1. Cu-Ni-Ag-Al compound Cu2NiAg3Al2 [No. 6]: hybrid DFT (HSE06) volume 14.5 Å³/atom